Computed values

cubic Ag$_4$Gd$_3$Li (Im$\bar{3}$m, cubic)
functional: LAK
remark: doubtful: the cell and its end members may not have kept one structure
energy of mixing ΔE$_{mix}$ (reference states: GdAg and LiAg, both in space group Pm$\bar{3}$m): 25.26 meV/atom